- SiC [#187]: r²SCAN E_f 1.11 eV per atom [experiment: SiC (cubic, beta, F-43m): formation enthalpy -65.3 kJ/mol, or -0.338 eV/atom (298.15 K)]
- Ni₂GaAl [#123]: PBE E_f -0.51 eV per atom
- Mo₂CoNiSi₂ [#166]: LDA (remark: doubtful: it includes the strain energy of another functional's geometry) E_f 0.05 eV per atom
- Ga₄Se₃S [#156]: r²SCAN+D3(BJ) (remark: doubtful: it includes the strain energy of another functional's geometry) E_f -0.71 eV per atom